Simulation summary

| Compound | Space group | Theory | Remark | Result |
|---|---|---|---|---|
| RuP3 | P-1 | RPBE//rev-vdW-DF2 | not checked against measurements | enthalpy of formation at 298 K from solid Ru and black phosphorus (harmonic approximation) -0.525 eV/atom |
| orthorhombic B6Nb5 | No. 65 | rev-vdW-DF2 | not checked against measurements | enthalpy of formation at 298 K (harmonic approximation) -0.805 eV/atom |
| tetragonal B2V3 | No. 127 | RPBE//rev-vdW-DF2 | not checked against measurements | enthalpy of formation at 298 K (harmonic approximation) -0.725 eV/atom |
| wurtzite zinc(II) oxide | - | r2SCAN+rVV10//rev-vdW-DF2 | not checked against measurements; has imaginary modes | enthalpy of formation at 298 K from solid Zn and O2 gas at 1 bar (harmonic approximation) -1.663 eV/atom |
| NiF3 | R-3 | RPBE//rev-vdW-DF2 | not checked against measurements; open d shells are described poorly without a U | enthalpy of formation at 298 K from solid Ni and F2 gas at 1 bar (harmonic approximation) -1.459 eV/atom |
| gamma-CuBr | F-43m | optB88-vdW//rev-vdW-DF2 | not checked against measurements | enthalpy of formation at 298 K from solid Cu and Br2 gas at 1 bar (harmonic approximation) -0.445 eV/atom |
| tetragonal dizirconium silicide (Zr2Si) | No. 140 | r2SCAN+rVV10//rev-vdW-DF2 | - | enthalpy of formation at 298 K (harmonic approximation) -0.855 eV/atom |
| C49 hafnium disilicide | - | rev-vdW-DF2 | - | enthalpy of formation at 298 K (harmonic approximation) -0.556 eV/atom |
| Mn5Si3-type pentatitanium trisilicide | - | RPBE//rev-vdW-DF2 | - | enthalpy of formation at 298 K (harmonic approximation) -0.753 eV/atom |
| β-Ta2H | C222 | RPBE//rev-vdW-DF2 | not checked against measurements | enthalpy of formation at 298 K from solid Ta and H2 gas at 1 bar (harmonic approximation) -0.093 eV/atom |
| NbF5 | C2/m | r2SCAN+rVV10//rev-vdW-DF2 | not checked against measurements; has imaginary modes | enthalpy of formation at 298 K from solid Nb and F2 gas at 1 bar (harmonic approximation) -3.342 eV/atom |
| PdAl2 | Fm-3m | optB88-vdW//rev-vdW-DF2 | counts from a falsely ferromagnetic state of an element | enthalpy of formation at 298 K (harmonic approximation) -0.668 eV/atom |
| δ-tungstic oxide | - | optB88-vdW//rev-vdW-DF2 | not checked against measurements; has imaginary modes | enthalpy of formation at 298 K from solid W and O2 gas at 1 bar (harmonic approximation) -2.364 eV/atom |
| cementite-type tricobalt carbide | - | optB88-vdW//rev-vdW-DF2 | not checked against measurements | enthalpy of formation at 298 K (harmonic approximation) 0.115 eV/atom |
| tetragonal dimolybdenum boride | - | RPBE//rev-vdW-DF2 | not checked against measurements | enthalpy of formation at 298 K (harmonic approximation) -0.334 eV/atom |
| skutterudite iridium triphosphide | - | r2SCAN+rVV10//rev-vdW-DF2 | not checked against measurements | enthalpy of formation at 298 K from solid Ir and black phosphorus (harmonic approximation) -0.735 eV/atom |